## Mn2 Sn1 Te4 (#65)
DFT (LDA) results
remark: not the ground state
v_t (polycrystal): 1.999 km s⁻¹
Debye temperature (elastic): 224.8 K

## Al1 N2 Y1 (#12)
DFT-PBEsol results
v_t (polycrystal): 3.714 km s⁻¹
Debye temperature (elastic): 515.5 K

## Ba3 Cd1 Mg3 Pd3 Zn2 (#8)
MACE-MPA-0 (machine-learned potential) results
v_t (polycrystal): 1.677 km s⁻¹
Debye temperature (elastic): 183.8 K

## S5 Se1 Sr6 (#12)
DFT-PBEsol results
v_t (polycrystal): 2.932 km s⁻¹
Debye temperature (elastic): 321.9 K

## Cd4 Se1 Te5 Zn2 (#8)
Stillinger-Weber (force field) results
v_t (polycrystal): 1.934 km s⁻¹
Debye temperature (elastic): 205.0 K

## At2 H4 Li3 Na3 (#21)
PET-MAD-S 1.6 (machine-learned potential) results
v_t (polycrystal): 1.711 km s⁻¹
Debye temperature (elastic): 216.4 K

## In2P2S2Te5Se (P1)
PET-OMAD-S+D3(BJ) (machine-learned potential) results
v_t (polycrystal): 1.486 km s⁻¹
Debye temperature (elastic): 163.6 K

## Cs2KOI (P4/mmm)
PBEsol+D4 results
v_t (polycrystal): 1.614 km s⁻¹
Debye temperature (elastic): 163.1 K

## Ga1 S1 Sb1 Se3 (#1)
hybrid DFT (HSE06) results
v_t (polycrystal): 1.520 km s⁻¹
Debye temperature (elastic): 160.9 K

## Ag1 Au1 Cd2 Cs2 Se4 (#12)
SevenNet-0 (machine-learned potential) results
v_t (polycrystal): 0.936 km s⁻¹
Debye temperature (elastic): 97.01 K

## Pb4 Se1 Sn1 Te4 (#12)
DFT-PBEsol results
v_t (polycrystal): 1.878 km s⁻¹
Debye temperature (elastic): 195.7 K

## Al4HfTiO10 (Amm2)
hybrid DFT (HSE06) results
v_t (polycrystal): 4.354 km s⁻¹
Debye temperature (elastic): 659.1 K

## Br3 Cl3 Cs2 Pu1 (#1)
PET-OMat-S (machine-learned potential) results
v_t (polycrystal): 0.779 km s⁻¹
Debye temperature (elastic): 77.35 K

## Ca4 N6 Nb1 Ta1 (#5)
HISS results
v_t (polycrystal): 3.583 km s⁻¹
Debye temperature (elastic): 481.3 K

## Sc3NiPt2 (P-3m1)
PET-OMAD-S (machine-learned potential) results
v_t (polycrystal): 2.133 km s⁻¹
Debye temperature (elastic): 279.1 K

## Al5 As2 P3 (#160)
DFT-PBEsol results
v_t (polycrystal): 3.837 km s⁻¹
Debye temperature (elastic): 458.2 K

## Hg8 S6 Se1 Te1 (#6)
DFT-PBEsol results
v_t (polycrystal): 1.373 km s⁻¹
Debye temperature (elastic): 154.2 K

## Au1 Cu1 Ga2 Se2 Te2 (#5)
SOGGA results
v_t (polycrystal): 1.781 km s⁻¹
Debye temperature (elastic): 203.7 K

## As2 Co4 P2 S3 Se1 (#1)
PET-OMat-S (machine-learned potential) results
v_t (polycrystal): 4.080 km s⁻¹
Debye temperature (elastic): 553.9 K

## Al3 Ni1 Pt4 (#139)
hybrid DFT (HSE06) results
v_t (polycrystal): 2.482 km s⁻¹
Debye temperature (elastic): 345.0 K

## S1 Se1 Sr5 Te3 (#8)
SevenNet-0 (machine-learned potential) results
v_t (polycrystal): 2.021 km s⁻¹
Debye temperature (elastic): 205.4 K

## CuAl2Ga3O8 (R3m)
MACE-MPA-0 (machine-learned potential) results
v_t (polycrystal): 3.827 km s⁻¹
Debye temperature (elastic): 586.5 K

## HfTaPt10 (C2/m)
MACE-MPA-0 (machine-learned potential) results
v_t (polycrystal): 2.038 km s⁻¹
Debye temperature (elastic): 270.7 K

## B5 N4 P1 (#82)
DFT-PBEsol results
v_t (polycrystal): 9.295 km s⁻¹
Debye temperature (elastic): 1593 K

## Ag1 Ca1 K1 S1 Se1 (#2)
DFT-PBEsol results
v_t (polycrystal): 1.596 km s⁻¹
Debye temperature (elastic): 172.0 K

## Br2 Cd1 Cl4 Rb1 Sb1 (#5)
PET-OMat-S+D3(BJ) (machine-learned potential) results
v_t (polycrystal): 1.152 km s⁻¹
Debye temperature (elastic): 119.9 K

## As1 B3 P1 Sb1 (#156)
DFT (r2SCAN) results
v_t (polycrystal): 4.945 km s⁻¹
Debye temperature (elastic): 663.6 K

## K2 S4 Zn1 Zr1 (#10)
DFT-PBEsol results
v_t (polycrystal): 2.444 km s⁻¹
Debye temperature (elastic): 290.1 K

## Ir2 Sm1 Sn2 (#139)
DFT (r2SCAN) results
v_t (polycrystal): 2.095 km s⁻¹
Debye temperature (elastic): 249.0 K

## Cd2 Cs2 Sn1 Te4 (#12)
hybrid DFT (HSE06) results
v_t (polycrystal): 1.460 km s⁻¹
Debye temperature (elastic): 142.3 K

## C3 Cd2 Mg1 N6 (#12)
PET-OMAD-S (machine-learned potential) results
v_t (polycrystal): 2.452 km s⁻¹
Debye temperature (elastic): 357.2 K

## Au1 Ir1 Mo1 V1 (#47)
hybrid DFT (HSE06) results
v_t (polycrystal): 3.150 km s⁻¹
Debye temperature (elastic): 427.1 K